DFT results

CuCl(110), reaction Cu* + Cl* + Hdmae(g) → Cu vacancy + Cu(dmae)(g) + HCl(g) (dmae = 2-dimethylaminoethoxide) at a top Cu atom (originally bonded to 3 Cl), 1.60 nm² cell
functional: r2SCAN+rVV10
remark: this method missed its lab check on which materials etch; the whole slab distorted, so it may not be the real surface
net reaction energy per atom removed: 3.79 eV

fluorinated (-111) surface of monoclinic ZrO₂ with 18.0 F atoms per nm², reaction Zr* + 4 F* + 3 SiCl4(g) → Zr vacancy + ZrFCl3(g) + 3 SiFCl3(g) at a top Zr atom (originally bonded to 6 F; already out on the surface, 6.4 Å from its lattice site), surface: rebuilt, cell area: 1.33 nm²
functional: ωB97M-V//r2SCAN+rVV10
remark: r2SCAN+rVV10 missed its lab check on which materials etch; the surface has many rebuilt forms, and lower ones may exist; the surface is metastable, as it has a lower form
net reaction energy per atom removed: 1.63 eV

bulk Cu2O (Pn-3m), etch reaction 1/2 Cu2O(s) + HCl(g) + 2 NH3(g) → CuCl(NH3)2(g) + 0.5 H2O(g)
functional: rev-vdW-DF2//r2SCAN+rVV10
remark: only r2SCAN+rVV10 has a lab check's verdict
net reaction energy per atom removed: -0.51 eV

SnF4(001), reaction Sn* + 4 F* + 3 HCOOH(g) → Sn vacancy + SnF(HCOO)3(g) + 3 HF(g) at a top Sn atom (originally bonded to 6 F), 1.65 nm² cell
functional: rev-vdW-DF2//r2SCAN+rVV10
remark: r2SCAN+rVV10 missed its lab check on which materials etch
net reaction energy per atom removed: 2.82 eV